Relaxed structures from a DFT study of an O vacancy near the interface of SiO2 on 4H-SiC(1-100)

They can include metastable forms and reference structures, such as a clean host or a free molecule. Learned potentials proposed many of the starting structures, and made any amorphous part.

A periodic cell (C160H8O137Si224, charge +2), relaxed in HSE06:
529
Lattice="12.3112 10.0772 0 -12.3112 10.0772 0 -0.1149 0.7693 25.09" pbc="T T T"
Si -4.684 5.162 0.202
Si 4.529 5.277 0.18
C -4.546 7.067 0.213
C 7.766 7.068 0.202
C -7.7 7.189 0.166
C 4.611 7.191 0.164
H -9.267 10.029 0.188
H 3.043 10.03 0.188
Si -4.683 15.239 0.19
Si 4.531 15.352 0.183
Si 1.482 5.294 0.33
C 1.495 7.184 0.255
Si 1.485 15.372 0.329
C 1.497 17.262 0.253
Si -1.559 5.145 0.368
C -1.567 7.037 0.376
Si -1.557 15.222 0.363
C -1.566 17.114 0.373
Si 3.031 2.785 1.133
C -3.154 4.541 1.145
Si -9.247 7.762 1.141
Si -6.141 7.767 1.066
Si 3.062 7.763 1.142
Si 6.171 7.77 1.062
Si -6.21 12.765 1.148
Si 3.032 12.862 1.133
C -3.155 14.617 1.137
C -6.233 14.651 1.055
C 6.078 14.652 1.065
Si -0.01 2.65 1.175
Si -3.119 2.697 1.243
C -0.006 4.536 1.19
C 3.04 4.678 1.194
Si -3.094 7.754 1.211
Si -0.028 7.76 1.193
Si 9.219 7.756 1.205
C -9.26 9.63 1.212
C -0.071 9.639 1.209
C 3.05 9.63 1.211
C -6.138 9.652 1.176
C -3.113 9.651 1.198
C 6.175 9.653 1.174
C 9.2 9.652 1.196
Si -0.01 12.726 1.171
Si -3.121 12.773 1.24
Si 6.103 12.767 1.152
C -0.006 14.613 1.185
C 3.04 14.755 1.196
Si -0.026 17.838 1.19
C -0.069 19.716 1.21
C 1.536 2.088 2.044
Si -7.712 10.28 2.033
Si 4.6 10.281 2.031
C -7.755 12.179 2.014
C 1.535 12.165 2.042
C 4.556 12.179 2.014
C -1.561 2.081 2.087
Si -10.804 10.272 2.053
Si -4.641 10.266 2.102
Si -1.582 10.263 2.108
Si 1.506 10.272 2.051
Si 7.672 10.268 2.1
Si 10.731 10.264 2.108
C -4.674 12.162 2.079
C -1.563 12.158 2.083
C 7.64 12.163 2.081
Si -6.194 5.217 2.883
Si -3.124 5.212 2.927
Si 6.117 5.217 2.876
C -6.155 7.116 2.865
C 3.061 7.139 2.929
C 6.156 7.116 2.86
Si -3.125 15.29 2.919
C -0.019 17.18 2.95
C 3.062 17.217 2.929
Si -0.022 5.202 2.958
Si 3.052 5.253 2.955
C -3.097 7.108 2.961
C -0.02 7.103 2.953
Si -0.021 15.28 2.954
Si 3.054 15.33 2.956
C -3.096 17.186 2.955
Si -1.561 2.706 3.845
Si 1.521 2.709 3.824
C -4.66 4.596 3.811
C -1.576 4.593 3.828
C 4.593 4.601 3.81
Si -4.641 7.736 3.819
Si -1.557 7.733 3.844
Si 1.519 7.749 3.828
Si 7.671 7.738 3.812
Si -7.699 7.753 3.789
Si 4.612 7.755 3.785
C -10.803 9.637 3.832
C -7.709 9.642 3.815
C 1.507 9.637 3.83
C 4.603 9.642 3.812
Si -7.734 12.788 3.802
Si -4.654 12.784 3.833
Si -1.563 12.782 3.839
Si 1.52 12.786 3.821
Si 4.578 12.789 3.803
Si 7.66 12.785 3.837
C -4.661 14.672 3.804
C -1.577 14.67 3.819
C 1.519 14.675 3.847
C 4.593 14.679 3.813
Si -1.555 17.812 3.839
Si 1.521 17.826 3.828
C 1.519 4.598 3.85
C -4.636 9.624 3.858
C -1.568 9.622 3.864
C 7.677 9.625 3.856
C 10.745 9.623 3.864
Si -0.022 0.188 4.727
C -0.02 2.085 4.721
Si -9.256 10.263 4.704
Si -6.181 10.265 4.712
Si -3.101 10.26 4.737
Si -0.024 10.263 4.725
Si 3.055 10.264 4.7
Si 6.132 10.268 4.709
Si 9.212 10.263 4.737
C -9.259 12.159 4.709
C -6.193 12.159 4.698
C -3.105 12.158 4.722
C -0.024 12.161 4.715
C 3.051 12.16 4.704
C 6.119 12.16 4.697
C 9.208 12.16 4.727
Si -4.644 5.228 5.59
Si -1.566 5.228 5.602
Si 1.512 5.23 5.619
Si 4.595 5.231 5.58
C -7.705 7.127 5.579
C -4.636 7.12 5.598
C -1.557 7.118 5.618
C 1.518 7.123 5.614
C 4.606 7.126 5.575
C 7.676 7.121 5.592
Si -4.645 15.308 5.58
Si -1.564 15.306 5.591
Si 1.516 15.307 5.615
Si 4.598 15.307 5.585
C -1.555 17.196 5.613
C 1.52 17.201 5.613
Si -3.093 2.711 6.496
Si -0.026 2.711 6.49
C -3.098 4.599 6.49
C -0.034 4.6 6.506
C 3.061 4.599 6.497
Si -9.244 7.745 6.483
Si -6.17 7.747 6.475
Si -3.096 7.745 6.493
Si -0.024 7.745 6.504
Si 3.065 7.747 6.478
Si 6.141 7.752 6.465
C -9.257 9.634 6.487
C -6.174 9.636 6.488
C -3.091 9.634 6.509
C -0.024 9.633 6.502
C 3.054 9.635 6.481
C 6.139 9.637 6.483
C 9.222 9.637 6.509
Si -9.263 12.785 6.474
Si -6.181 12.784 6.458
Si -3.095 12.785 6.487
Si -0.027 12.787 6.482
Si 3.051 12.787 6.47
Si 6.132 12.786 6.46
C -6.183 14.671 6.464
C -3.098 14.675 6.476
C -0.034 14.677 6.495
C 3.061 14.677 6.497
C 6.129 14.673 6.47
Si -3.094 17.828 6.483
Si -0.021 17.825 6.5
C -0.021 19.712 6.504
Si 4.596 10.266 7.349
C -7.715 12.158 7.335
C 4.596 12.16 7.328
C -1.551 2.094 7.406
C 1.506 2.084 7.369
Si -10.796 10.266 7.379
Si -7.716 10.261 7.355
Si -4.633 10.264 7.368
Si -1.553 10.268 7.394
Si 1.514 10.266 7.372
Si 7.679 10.272 7.366
Si 10.761 10.274 7.396
C -4.64 12.16 7.356
C -1.557 12.168 7.398
C 1.503 12.161 7.357
C 7.671 12.163 7.357
C -6.158 7.122 8.248
C 6.153 7.122 8.24
Si -6.182 15.311 8.218
Si -3.082 15.316 8.239
Si 6.133 15.306 8.233
Si -3.093 5.232 8.266
Si -0.042 5.23 8.285
Si 3.056 5.229 8.273
C -3.091 7.125 8.274
C -0.03 7.123 8.294
C 3.069 7.121 8.269
Si -0.032 15.31 8.269
Si 3.067 15.305 8.278
C -3.089 17.206 8.264
C -0.026 17.202 8.289
C 3.072 17.2 8.274
Si 1.496 2.702 9.134
C -4.646 4.601 9.101
Si -7.68 7.735 9.142
Si -4.627 7.749 9.15
Si 1.521 7.748 9.15
Si 4.628 7.742 9.127
Si 7.685 7.765 9.129
C -7.708 9.622 9.128
C -4.622 9.639 9.146
C 4.604 9.621 9.118
C 7.69 9.643 9.142
Si -7.717 12.785 9.078
Si -4.634 12.788 9.11
Si 1.499 12.78 9.119
Si 4.604 12.788 9.076
Si 7.672 12.791 9.121
C -4.639 14.675 9.078
C 1.501 14.671 9.146
Si -1.547 2.72 9.193
C -1.573 4.612 9.22
C 1.502 4.593 9.156
C 4.619 4.597 9.161
Si -1.572 7.751 9.186
C -10.8 9.636 9.165
C -1.547 9.642 9.178
C 1.509 9.634 9.155
C 10.768 9.647 9.178
Si -1.543 12.795 9.175
C -1.57 14.688 9.197
C 4.62 14.678 9.169
Si -1.567 17.838 9.172
Si 1.525 17.827 9.152
C -9.247 12.131 9.931
C 3.062 12.129 9.906
Si -9.244 10.231 10.016
Si 3.068 10.235 9.999
Si -6.173 10.26 9.986
Si -3.085 10.274 10.038
Si 6.135 10.268 9.986
Si 9.227 10.284 10.039
C -6.185 12.149 9.958
C 6.118 12.15 9.959
C -3.111 12.162 10.026
C 9.206 12.164 10.023
C 0.001 2.105 10.126
Si -0.013 10.273 10.079
C -0.006 12.179 10.102
Si -0.013 20.356 10.091
Si -4.652 5.24 10.845
Si -4.624 15.357 10.778
Si 1.489 5.241 10.917
Si 4.624 5.242 10.942
C -7.634 7.126 10.932
C -4.622 7.145 10.939
C 1.528 7.13 10.932
C 4.67 7.119 10.918
C 7.691 7.147 10.92
Si 1.503 15.32 10.906
C 1.531 17.212 10.933
Si -1.585 5.262 11.024
C -1.593 7.16 11.002
Si 4.663 15.305 10.977
Si -1.547 15.354 10.98
C -1.587 17.238 10.984
Si -9.271 12.782 11.626
Si 3.049 12.782 11.6
Si -6.276 12.721 11.69
Si 6.077 12.762 11.707
C -3.149 14.651 11.734
C 3.048 14.671 11.736
C -3.181 4.572 11.789
C 3.052 4.593 11.751
Si 3.114 7.711 11.763
Si -6.125 7.814 11.83
Si -0.02 7.763 11.812
Si 6.176 7.8 11.815
C -9.228 9.579 11.807
C 3.083 9.577 11.785
C -6.162 9.706 11.766
C -3.082 9.719 11.837
C 6.144 9.67 11.756
C 9.228 9.703 11.831
Si -3.045 12.761 11.779
Si 9.22 12.77 11.792
C -6.095 14.628 11.79
Si 3.122 17.778 11.777
Si -0.016 17.851 11.806
Si 0.001 2.758 11.945
C -0.028 4.654 11.934
Si -3.132 7.828 11.874
C -0.009 9.63 11.882
Si 0.009 12.836 11.906
C 6.218 14.634 11.857
C -0.031 14.731 11.911
Si -3.122 17.912 11.855
C -0.011 19.715 11.894
Si 4.599 10.285 12.641
C 1.625 12.136 12.641
C -7.782 12.183 12.612
C 4.524 12.172 12.586
C 7.612 12.205 12.631
C -1.567 2.092 12.723
C 1.643 2.063 12.698
Si -10.735 10.227 12.708
Si 1.58 10.232 12.677
Si -7.715 10.281 12.662
Si -4.648 10.335 12.668
Si 7.653 10.34 12.651
C -4.706 12.25 12.674
C -1.552 12.173 12.715
Si -1.532 10.295 12.787
Si 10.762 10.298 12.796
O -3.606 4.951 13.14
O 3.302 6.946 13.222
Si -4.966 14.313 13.157
O -3.5 14.987 13.17
O 3.294 17.004 13.229
O -0.048 7.101 13.314
O -0.073 17.181 13.302
Si 3.014 5.361 13.443
O 6.385 7.431 13.446
Si 3.001 15.414 13.44
O -5.924 7.53 13.46
O -3.338 7.59 13.506
Si 7.166 14.527 13.519
O -3.351 17.629 13.481
Si 0.105 5.506 13.618
Si 0.097 15.588 13.595
H -1.647 2.48 13.747
H -1.608 12.563 13.739
O 2.12 12.612 13.92
O 7.324 12.914 13.87
O 2.185 2.538 13.979
H 4.637 9.825 14.046
O -4.998 12.939 14.019
H -7.668 9.85 14.074
Si -8.494 12.904 14.146
Si 3.76 12.856 14.116
O 1.596 5.247 14.192
O -10.601 9.699 14.232
O 1.738 9.732 14.214
O 7.592 9.716 14.16
O -4.694 9.752 14.184
O 1.571 15.328 14.177
O 4.086 4.465 14.32
Si -4.652 8.115 14.334
Si 7.643 8.098 14.29
O 4.006 14.478 14.317
O -1.491 9.841 14.359
O 10.774 9.823 14.37
O -0.904 5.073 14.797
O -0.913 15.16 14.781
O -5.649 5.124 14.863
O 4.154 12.154 15.49
O -7.98 12.297 15.541
Si 1.741 9.011 15.648
O 2.778 7.739 15.732
Si 1.701 19.041 15.666
O 2.724 17.782 15.76
O -4.66 7.834 15.921
O 7.58 7.806 15.875
O 0.228 8.509 15.931
Si -1.128 9.408 15.882
O 0.173 18.58 15.95
Si -1.188 19.464 15.895
Si -0.944 14.726 16.333
O -1.326 3.063 16.424
Si -1.031 4.653 16.352
O -1.251 13.142 16.404
Si 6.083 15.242 16.367
O 5.027 16.473 16.414
O 5.041 6.404 16.531
O -2.362 8.694 16.6
O -2.413 18.684 16.593
Si -8.379 7.485 16.832
O -10.105 10.062 16.76
O 2.27 10.076 16.759
O -0.753 10.678 16.783
O 11.423 10.657 16.829
O -4.863 15.209 16.788
Si 3.91 7.584 16.863
Si 4.184 12.925 16.914
O 5.484 13.849 16.924
Si -6.418 15.229 16.899
O -2.267 5.406 17.037
Si -8.244 12.869 17.021
O -2.2 15.458 17.046
O 2.855 3.838 17.077
O -7.762 8.994 17.099
O 4.607 9.035 17.104
O 2.959 13.956 17.123
O 0.445 15 17.137
O 0.367 4.913 17.169
Si -3.807 8.348 17.239
Si 8.43 8.318 17.193
O -4.962 5.317 17.306
Si -0.583 12.097 17.447
O -6.966 13.857 17.392
Si -0.682 2.01 17.47
O 0.872 2.397 17.714
Si -8.82 10.07 17.749
Si 3.568 10.171 17.734
O 0.956 12.503 17.709
Si -3.578 15.508 17.844
Si 1.437 3.906 17.86
O 4.163 11.658 17.932
Si 1.534 14.011 17.858
Si -3.555 5.524 18.011
O -4.559 9.622 17.958
O 7.74 9.584 17.963
O -8.27 11.586 17.97
O 3.225 7.114 18.239
O -3.848 17.075 18.198
O 3.229 17.121 18.225
O -3.617 7.138 18.331
O -1.333 2.155 18.929
O -1.277 12.218 18.887
O -3.713 14.359 18.969
O -3.462 4.35 19.141
O -9.201 9.517 19.212
O 3.18 9.607 19.2
O 1.775 4.311 19.38
O 1.774 14.423 19.393
Si -4.342 10.17 19.502
Si 7.998 10.182 19.498
Si -9.01 7.94 19.576
Si 3.31 8.036 19.591
O 9.56 9.735 19.612
O -2.768 9.782 19.636
O -4.501 11.833 19.779
O 7.876 11.84 19.769
O 4.799 7.762 20.137
O -7.524 7.73 20.15
Si -3.853 13.308 20.26
Si 8.525 13.318 20.315
O -0.636 8.188 20.378
O -0.631 18.228 20.368
Si -1.069 2.167 20.531
O 2.055 7.633 20.479
O -5.347 9.285 20.458
O 6.982 9.306 20.462
Si -1.069 12.261 20.494
O 2.061 17.605 20.488
Si -1.659 19.442 20.748
Si -1.682 9.386 20.763
Si 1.175 4.341 20.889
Si 1.173 14.415 20.896
O 0.158 3.093 21.011
O 11.501 10.722 21.021
O -0.853 10.755 21.044
O -2.452 12.948 20.973
O 0.16 13.16 21.004
O -2.443 2.789 21.1
O 0.379 5.752 21.053
Si 0.585 7.36 21.093
Si -6.237 8.037 21.074
Si 6.084 8.07 21.077
O 0.339 15.799 21.095
Si 0.584 17.402 21.101
O 6.9 6.675 21.237
O -5.403 6.658 21.253
O -4.565 14.284 21.376
O 7.756 14.251 21.433
O 2.407 4.149 21.954
O -2.666 8.975 21.964
O 9.662 8.981 21.956
O 2.404 14.216 21.961
Si -4.529 5.635 22.175
Si -4.531 15.729 22.157
O -3.096 16.513 22.333
O -3.094 6.424 22.355
O -6.85 8.335 22.527
O 5.457 8.349 22.524
O 0.62 7.896 22.598
O 0.616 17.982 22.592
Si -2.958 7.883 23.085
O -9.38 8.976 23.135
O 2.929 8.98 23.137
Si -2.951 17.968 23.076
Si 2.731 4.51 23.504
Si 2.735 14.585 23.506
Si -7.842 8.93 23.629
Si 4.466 8.938 23.633
O -5 5.459 23.728
Si 1.403 8.797 23.667
O -11.549 10.305 23.702
O 0.758 10.303 23.7
O -4.995 15.536 23.71
Si 1.405 18.874 23.663
O 4.082 5.42 23.76
O -7.334 10.487 23.752
O 4.976 10.493 23.755
O 4.087 15.492 23.765
O 1.451 5.424 23.922
O -4.327 8.23 23.927
O 7.986 8.23 23.914
O -1.819 10.949 23.913
O 10.497 10.949 23.913
O -4.66 10.976 23.881
O 7.653 10.978 23.881
O 1.457 15.503 23.922
H -1.623 5.497 24.048
H -1.624 15.578 24.041
O -1.682 8.111 24.061
O -1.68 18.187 24.057
Si -0.327 1.04 24.585
O 2.855 3.266 24.577
Si -0.331 11.117 24.583
Si -6.135 11.19 24.573
Si 6.179 11.195 24.573
Si -3.24 11.283 24.624
Si 9.075 11.287 24.622
O 2.854 13.341 24.58
O -0.09 2.656 24.787
O -0.092 12.732 24.784
O -6.35 12.797 24.763
O 5.964 12.801 24.765
O -3.23 12.903 24.831
O 9.086 12.906 24.834
